Task: estimate the r2SCAN+rVV10 result for Al4 Br4 La5 in I4/mcm.
Answer: shear modulus 33.4 GPa, Young modulus 82.8 GPa, Poisson's coefficient ν 0.24, density ρ 5.39 g cm⁻³, bulk modulus B 52.4 GPa and elastic anisotropy index Aᵁ 0.29

Task: estimate the r²SCAN result for Ag4 Ca1 Si2 in Cmmm.
Answer: C11 134 GPa, C12 77.0 GPa, C13 43.1 GPa, C22 126 GPa, C23 80.5 GPa and C33 134 GPa

Task: estimate the r²SCAN result for Ag2 Hf1 Sn1 in P4/mmm.
Answer: N(E_F) 0.37 per eV per atom

Task: estimate the r²SCAN result for Chevrel-phase HgMo6S8.
Answer: V/N 19 Å³ per atom